Simulation summary

intermetallic NpMgPd6 [No. 123] by r2SCAN meta-GGA => volume 16 Å³ per atom
zinc beryllium oxide (Zn2BeO3) [No. 44] by r2SCAN+rVV10 => volume 10 Å³ per atom